Calculated properties

We ran DFT-HSE06 on NaLi2VS4 (space group I-42m) and found that its theoretical direct gap Eg^dir is 2.70 eV and its theoretical band gap including spin-orbit coupling is 2.41 eV.
We ran DFT-HSE06 on RaCm2F8 (space group C2/m) and found that its theoretical direct gap Eg^dir is 7.03 eV and its theoretical band gap including spin-orbit coupling is 6.10 eV.